Simulation summary

## Sr₃Sc₂O₆ in I4/mmm
r²SCAN results
Δa/a (%) per 1% ΔV/V: 0.31
relative change in cell parameter c (%) for a relative volume change of 1%: 0.39

## BaCa₂ZnSe₄ in Cmcm
r²SCAN+rVV10 results
Δa/a (%) per 1% ΔV/V: 0.29
percentage b-axis strain at 1% volumetric strain: 0.32
relative change in cell parameter c (%) for a relative volume change of 1%: 0.40

## SrCo₂F₆ in P-31m
r²SCAN+U results
Δa/a (%) per 1% ΔV/V: 0.22
relative change in cell parameter c (%) for a relative volume change of 1%: 0.56

## Ru₇IrO₁₆ in Immm
r²SCAN results
Δa/a (%) per 1% ΔV/V: 0.40
percentage b-axis strain at 1% volumetric strain: 0.41
relative change in cell parameter c (%) for a relative volume change of 1%: 0.19

## SrNi₄O₈ in R-3m
r²SCAN+U results
Δa/a (%) per 1% ΔV/V: 0.22
relative change in cell parameter c (%) for a relative volume change of 1%: 0.56

## Ba₃CaSn₂O₆ in P-3m1
r²SCAN results
Δa/a (%) per 1% ΔV/V: 0.34
relative change in cell parameter c (%) for a relative volume change of 1%: 0.32

## Nb3Te4 in P63/m
r²SCAN+rVV10 results
Δa/a (%) per 1% ΔV/V: 0.42
relative change in cell parameter c (%) for a relative volume change of 1%: 0.17

## hexagonal perovskite BaVS₃
r²SCAN results
Δa/a (%) per 1% ΔV/V: 0.37
relative change in cell parameter c (%) for a relative volume change of 1%: 0.26

## Zr₂Ge in P-62m
r²SCAN results
Δa/a (%) per 1% ΔV/V: 0.30
relative change in cell parameter c (%) for a relative volume change of 1%: 0.41

## alpha-Bi₂O₃ in P2₁/c
r²SCAN results
Δa/a (%) per 1% ΔV/V: 0.07
percentage b-axis strain at 1% volumetric strain: 0.68
relative change in cell parameter c (%) for a relative volume change of 1%: 0.28

## La7Mo7O30 in R-3
r²SCAN+U results
Δa/a (%) per 1% ΔV/V: 0.38
relative change in cell parameter c (%) for a relative volume change of 1%: 0.24

## Ba₃CaSb₂O₉ in C2/c
r²SCAN results
Δa/a (%) per 1% ΔV/V: 0.39
percentage b-axis strain at 1% volumetric strain: 0.35
relative change in cell parameter c (%) for a relative volume change of 1%: 0.26

## IrSbS in Pca2₁
r²SCAN results
Δa/a (%) per 1% ΔV/V: 0.34
percentage b-axis strain at 1% volumetric strain: 0.32
relative change in cell parameter c (%) for a relative volume change of 1%: 0.34

## Hf₂Ge in I4/mcm
r²SCAN results
Δa/a (%) per 1% ΔV/V: 0.33
relative change in cell parameter c (%) for a relative volume change of 1%: 0.33

## Ag₂Al₂SeS₃ in C2
r²SCAN results
Δa/a (%) per 1% ΔV/V: 0.36
percentage b-axis strain at 1% volumetric strain: 0.33
relative change in cell parameter c (%) for a relative volume change of 1%: 0.26

## MnAlSi in I4mm
r²SCAN results
Δa/a (%) per 1% ΔV/V: 0.32
relative change in cell parameter c (%) for a relative volume change of 1%: 0.36

## LiDyS2 in R-3m
r²SCAN results
Δa/a (%) per 1% ΔV/V: 0.25
relative change in cell parameter c (%) for a relative volume change of 1%: 0.49

## Cu(AsF6)F in Imma
r²SCAN results
Δa/a (%) per 1% ΔV/V: 0.01
percentage b-axis strain at 1% volumetric strain: -0.11
relative change in cell parameter c (%) for a relative volume change of 1%: 1.11

## GeSiTe₃ in P-31m
r²SCAN+rVV10 results
Δa/a (%) per 1% ΔV/V: 0.14
relative change in cell parameter c (%) for a relative volume change of 1%: 0.72

## GaVO₄ in Cmcm
r²SCAN results
Δa/a (%) per 1% ΔV/V: 0.12
percentage b-axis strain at 1% volumetric strain: 0.47
relative change in cell parameter c (%) for a relative volume change of 1%: 0.41

## Bi2Si3O9 in P63/m
r²SCAN results
Δa/a (%) per 1% ΔV/V: 0.26
relative change in cell parameter c (%) for a relative volume change of 1%: 0.47

## TlCuPO₄ in C2/c
r²SCAN results
Δa/a (%) per 1% ΔV/V: 0.57
percentage b-axis strain at 1% volumetric strain: -0.14
relative change in cell parameter c (%) for a relative volume change of 1%: 0.58

## NbPt₂ in Immm
r²SCAN results
Δa/a (%) per 1% ΔV/V: 0.39
percentage b-axis strain at 1% volumetric strain: 0.24
relative change in cell parameter c (%) for a relative volume change of 1%: 0.37

## YCo₂Ge₂ in I4/mmm
r²SCAN results
Δa/a (%) per 1% ΔV/V: 0.36
relative change in cell parameter c (%) for a relative volume change of 1%: 0.28